Relaxed structures from a DFT study of the reaction SiCl4* → SiCl3* + Cl* on Si-terminated MnP-type RhSi(011) (axes b < a < c) precovered with 3.8 PF3 per nm²

They can include metastable forms and reference structures, such as a clean host or a free molecule. Learned potentials proposed many of the starting structures, and made any amorphous part.

A slab (F18P6Rh48Si48), relaxed in rev-vdW-DF2 with the first 48 atoms held:
120
Lattice="13.2151 0 0 -5.5688 11.9845 0 0 0 25" pbc="T T F"
Si 12.645 1.027 6
Si 5.431 1.414 6
Si 7.949 4.023 6
Si 0.735 4.41 6
Si 3.253 7.019 6
Si 9.255 7.406 6
Si -1.443 10.016 6
Si 4.559 10.403 6
Rh 10.353 0.718 6.726
Rh 1.421 2.201 6.726
Rh 5.657 3.714 6.726
Rh 9.94 5.197 6.726
Rh 0.961 6.71 6.726
Rh 5.244 8.194 6.726
Rh -3.735 9.707 6.726
Rh 0.548 11.19 6.726
Rh 3.475 0.243 6.992
Rh 7.711 1.756 6.992
Rh -1.221 3.239 6.992
Rh 3.015 4.752 6.992
Rh 7.298 6.235 6.992
Rh -1.681 7.748 6.992
Rh 2.602 9.231 6.992
Rh 6.838 10.744 6.992
Si 3.701 2.543 7.718
Si 9.702 2.93 7.718
Si -0.995 5.539 7.718
Si 5.006 5.926 7.718
Si 7.524 8.535 7.718
Si 0.31 8.922 7.718
Si 2.828 11.531 7.718
Si -4.386 11.918 7.718
Si 0.161 2.173 8.795
Si 6.162 2.559 8.795
Si 8.68 5.169 8.795
Si 1.466 5.556 8.795
Si 3.984 8.165 8.795
Si -3.23 8.552 8.795
Si -0.712 11.161 8.795
Si 5.289 11.548 8.795
Rh 6.848 0.35 9.521
Rh 11.084 1.863 9.521
Rh 2.152 3.346 9.521
Rh 6.388 4.859 9.521
Rh -2.544 6.343 9.521
Rh 1.692 7.856 9.521
Rh 5.975 9.339 9.521
Rh -3.004 10.852 9.521
Rh 4.214 1.403 9.735
Rh 8.447 2.919 9.735
Rh -0.476 4.393 9.733
Rh 3.756 5.907 9.74
Rh 8.036 7.396 9.735
Rh -0.941 8.904 9.725
Rh 3.337 10.39 9.719
Rh 7.581 11.906 9.73
Si 9.129 0.707 10.47
Si 1.892 1.105 10.535
Si 4.455 3.678 10.529
Si 10.449 4.079 10.473
Si -0.238 6.669 10.514
Si 5.715 7.093 10.502
Si 8.291 9.671 10.508
Si 1.014 10.093 10.513
Si 5.602 0.464 11.635
Si 11.741 0.805 11.633
Si 0.918 3.454 11.649
Si 6.985 3.785 11.632
Si 9.411 6.473 11.618
Si 2.319 6.751 11.619
Si 4.726 9.449 11.601
Si -2.358 9.763 11.619
Rh 3.306 0.186 12.241
Rh 7.105 6.181 12.222
Rh -1.664 7.568 12.212
Rh 2.429 9.162 12.213
Rh 6.872 10.562 12.205
Rh 7.704 1.585 12.275
Rh -1.361 3.177 12.268
Rh 3.034 4.563 12.262
Rh 9.217 4.159 12.481
Rh 4.16 11.619 12.482
Rh 5.048 2.617 12.827
Rh 0.332 5.599 12.828
Rh 4.484 7.183 12.805
Rh -0.19 10.163 12.813
Rh 0.672 1.148 12.871
Rh 8.849 8.564 12.851
Si 9.941 1.951 13.011
Si -2.027 5.347 13.007
Si 0.551 7.942 12.971
Si 6.519 8.371 12.973
Si -4.121 10.911 12.984
Si 1.882 11.331 12.997
Si 2.717 2.341 13.073
Si 5.246 4.976 13.058
P 5.669 2.287 14.931
P 3.902 7.628 14.899
P -0.01 0.92 14.989
P 0.545 5.127 14.993
P 8.945 7.858 14.969
P -0.711 10.142 14.982
F 6.254 0.941 15.533
F 11.802 1.42 15.523
F 6.795 3.25 15.485
F 9.962 6.764 15.498
F 2.424 7.64 15.479
F 4.34 9.04 15.461
F 7.646 7.209 15.615
F -1.373 8.86 15.63
F 7.552 11.452 15.625
F -0.313 3.971 15.653
F 1.932 4.755 15.662
F -1.654 11.22 15.661
F 0.115 6.264 16.002
F 4.546 6.746 16.044
F 0.502 10.244 15.991
F 0.908 1.553 16.107
F 4.599 2.558 16.066
F -4.041 8.947 16.086
